Computed values

According to r2SCAN + one-dimensional multiphonon theory with HSE06 coupling, the vacancy-sulfur pair (VGa–SAs) in gallium monoarsenide (net spin 1 μB at charge -1 and 0 μB at charge -2) (remark: other routes probably dominate; such values missed their lab check badly, and real capture can be far faster) has a direct nonradiative multiphonon electron capture cross section at T = 300 K, initial charge state -1 of 1.6e-24 cm².
According to HISS + one-dimensional multiphonon theory with HSE06 coupling, the vacancy-carbon pair (VSi–CSi) in 4H-carborundum (on the hexagonal site of Si and the quasi-cubic site of Si, net spin 2 μB at charge -2 and 1 μB at charge -3) (remark: the spin is unsure; such values missed their lab check badly, and real capture can be far faster) has a direct nonradiative multiphonon electron capture cross section at T = 300 K, initial charge state -2 of 1.9e-20 cm².
According to HSE06 + one-dimensional multiphonon theory, a zinc atom occupying a titanium lattice site (ZnTi) in anatase (titanium(IV) oxide) (net spin 1 μB at charge -1 and 0 μB at charge -2) (remark: one charge is never the lowest (negative U); other routes probably dominate; such values missed their lab check badly, and real capture can be far faster) has a direct nonradiative multiphonon electron capture cross section at T = 300 K, initial charge state -1 of 2.3e-21 cm², a direct nonradiative multiphonon electron capture cross section at T = 150 K, initial charge state -1 of 5.5e-22 cm², a direct nonradiative multiphonon electron capture cross section at T = 450 K, initial charge state -1 of 7.1e-21 cm², a Cn (300 K, direct multiphonon capture, defect charge q = -1 before capture) of 2.9e-14 cm³/s and an activation energy of the electron capture cross-section near 300 K, charge state -1 of 0.07 eV.
At the HISS + one-dimensional multiphonon theory with HSE06 coupling level, the vacancy-tin pair (VGa–SnGa) in monoclinic indium gallium zinc oxide (P2/m) (with its cations ordered, net spin 2 μB at charge 0 and 1 μB at charge -1) (remark: one charge is never the lowest (negative U); the spin is unsure; from an extrapolated curve; other routes probably dominate; such values missed their lab check badly, and real capture can be far faster) shows a direct multiphonon hole capture cross-section at 300 K, charge state -1 of 3.3e-15 cm².
According to r2SCAN + one-dimensional multiphonon theory with HSE06 coupling, the lanthanum-carbon pair (LaHf–CO) in monoclinic hafnium(IV) oxide (on the O site with 3 Hf neighbours at a mean 2.08 Å, net spin 1 μB at charge +2 and 2 μB at charge +1, in a metastable form at charge +1) (remark: it has rearranged away from the named sites; one charge is never the lowest (negative U); a lower electronic state was found; from an extrapolated curve; other routes probably dominate; such values missed their lab check badly, and real capture can be far faster) has a direct nonradiative multiphonon electron capture cross section at T = 300 K, initial charge state +2 of 2.2e-14 cm².
At the HISS + one-dimensional multiphonon theory with HSE06 coupling level, the vacancy-phosphorus pair (VN–PSi) in beta-trisilicon tetranitride (on the N site with 3 Si neighbours at a mean 1.74 Å, net spin 0 μB at charge +2 and 1 μB at charge +1) (remark: one charge is never the lowest (negative U); one vibration describes it poorly; such values missed their lab check badly, and real capture can be far faster) shows a direct multiphonon hole capture cross-section at 300 K, charge state +1 of 1.8e-19 cm².
According to r2SCAN + one-dimensional multiphonon theory with HSE06 coupling, the carbon-arsenic pair (CO–AsSi) in alpha-quartz silicon(IV) oxide (net spin 0 μB at charge -1 and 1 μB at charge -2, in a metastable form at charge -1) (remark: it has rearranged away from the named sites; one charge is never the lowest (negative U); the pair isn't bound at some charges; the carrier changes its orbital on the way; from an extrapolated curve; the repulsion is overstated; such values missed their lab check badly, and real capture can be far faster) has a direct nonradiative multiphonon electron capture cross section at T = 300 K, initial charge state -1 of 1.4e-24 cm².
According to r2SCAN + one-dimensional multiphonon theory with HSE06 coupling, the nickel-indium pair (Niᵢ–In_{Si}) in elemental silicon (net spin 1 μB at charge 0 and 0 μB at charge -1, in a metastable form at charge -1) (remark: other routes probably dominate; depends on where the coupling is taken; such values missed their lab check badly, and real capture can be far faster) has a direct nonradiative multiphonon electron capture cross section at T = 300 K, initial charge state 0 of 1e-18 cm².
At the r2SCAN + one-dimensional multiphonon theory with HSE06 coupling level, a copper atom occupying an aluminum lattice site (CuAl) in α-aluminum(III) oxide (R3̄c) (net spin 2 μB at charge 0 and 1 μB at charge -1) (remark: other routes probably dominate; such values missed their lab check badly, and real capture can be far faster) shows a direct multiphonon hole capture cross-section at 300 K, charge state -1 of 3.7e-20 cm².
According to HISS + one-dimensional multiphonon theory with HSE06 coupling, B on Ga's site next to Fe on Ga's site in wurtzite GaN (P63mc) (net spin 4 μB at charge +1 and 5 μB at charge 0) (remark: may be a broken-symmetry spin state; the carrier changes its orbital on the way; from an extrapolated curve; such values missed their lab check badly, and real capture can be far faster) has a direct multiphonon hole capture cross-section at 300 K, charge state 0 of 3e-17 cm².
According to DD-r2SCAN + one-dimensional multiphonon theory with HSE06 coupling, the hydrogen-scandium pair (Hᵢ–Sc_{Al}) in aluminium nitride (net spin 0 μB at charge +1 and 1 μB at charge 0, in a metastable form at charge 0) (remark: one charge is never the lowest (negative U); from an extrapolated curve; such values missed their lab check badly, and real capture can be far faster) has a direct nonradiative multiphonon electron capture cross section at T = 300 K, initial charge state +1 of 4e-14 cm².
According to HSE06 + one-dimensional multiphonon theory, the hydrogen-titanium pair (Hᵢ–Ti_{Ga}) in β-gallium sesquioxide (C2/m) (on the Ga site with 6 O neighbours at a mean 2.00 Å, net spin 0 μB at charge +2 and 1 μB at charge +1, in a metastable form at charge +1) (remark: the pair isn't bound at some charges; other routes probably dominate; such values missed their lab check badly, and real capture can be far faster) has a direct nonradiative multiphonon electron capture cross section at T = 300 K, initial charge state +2 of 2.9e-16 cm², a direct nonradiative multiphonon electron capture cross section at T = 150 K, initial charge state +2 of 6.3e-16 cm², a direct nonradiative multiphonon electron capture cross section at T = 450 K, initial charge state +2 of 1.7e-16 cm², a Cn (300 K, direct multiphonon capture, defect charge q = +2 before capture) of 6.5e-09 cm³/s and an activation energy of the electron capture cross-section near 300 K, charge state +2 of -0.03 eV.